Computed values

Mg4MoTeO10 [Amm2] | r²SCAN (remark: doubtful: the cell and its end members may not have kept one structure) | ΔH_mix relative to Mg2TeO5 (Cmcm) and Mg2MoO5 (Cmcm): 2.850 meV/atom